First-principles data

Task: estimate the r²SCAN result for KZn13 [Fm-3c].
Answer: incompressibility 77 GPa

Q: What does r2SCAN+rVV10 give for ordered Ga0.25Al0.75Sb [I-42m, no. 121]?
A: The incompressibility is 57 GPa.

Q: What does r²SCAN give for Ca5Ga2O3N2 [I4/mmm, no. 139]?
A: The incompressibility is 100 GPa.

Q: What does r²SCAN give for Al2WCN2 [P3m1]?
A: The incompressibility is 254 GPa.

Q: What does r2SCAN+rVV10 give for CdAs4 [P2_1/c, no. 14]?
A: The incompressibility is 55 GPa.

Q: What does r2SCAN+rVV10 give for Zn4GeTe5 [P3m1, no. 156]?
A: The incompressibility is 49 GPa.

Task: estimate the r²SCAN result for Ba3PbRuO6 [R-3c, no. 167].
Answer: incompressibility 93 GPa

Q: What does r²SCAN give for Ca2OBr2 [Pnma, no. 62]?
A: The incompressibility is 33 GPa.